Simulation summary

Within HSE06, the point defect Cr$_\text{Si}$ in 4H-SiC (P6$_3$mc, hexagonal) (4H polytype, charge 0, spin 1, on the quasi-cubic site of Si, about C3v symmetry, nucleus: Cr with 4 C at 1.94 to 1.97 Å, part of the defect and with the most spin) (remark: not checked against measurements) is found to have a ⁵³Cr quadrupole coupling constant of -2.71 MHz and an EFG asymmetry parameter η of 0.00.
Within DD-PBE0 on HSE06 geometries, the point defect Cr$_\text{Si}$ in beta-Si$_3$N$_4$ (P6$_3$/m, hexagonal) (charge +1, spin 1/2, about Cs symmetry, nucleus: Cr with 4 N at 1.77 to 1.79 Å, part of the defect and with the most spin) (remark: not checked against measurements) is found to have a ⁵³Cr quadrupole coupling constant of 19.2 MHz.
Within PBEsol on HSE06 geometries, the (Ge$_\text{Si}$ + Cr$_\text{i}$) complex in Si (charge +1, spin 5/2, about C2v symmetry, nucleus: Cr with 9 Si at 2.47 to 2.76 Å and 1 Ge at 2.78 Å, part of the defect and with the most spin) (remark: not checked against measurements) is found to have a ⁵³Cr quadrupole coupling constant of -0.36 MHz.
Within HSE06, Cr on Hf's site in monoclinic HfO2 (P21/c) (charge -2, spin 2, about C1 symmetry, nucleus: Cr with 4 O at 1.98 to 2.13 Å, part of the defect and with the most spin) (remark: not checked against measurements) is found to have a ⁵³Cr quadrupole coupling constant of -11.5 MHz and an EFG asymmetry parameter η of 0.06.
Within HSE06, the point defect Cr$_\text{Ga}$ in beta-Ga$_2$O$_3$ (C2/m, monoclinic) (charge +2, spin 1/2, on the Ga site with 4 O at a mean 1.84 Å, about Cs symmetry, nucleus: Cr with 4 O at 1.67 to 1.71 Å, part of the defect and with the most spin) (remark: not checked against measurements) is found to have a ⁵³Cr quadrupole coupling constant of 14.8 MHz and an EFG asymmetry parameter η of 0.65.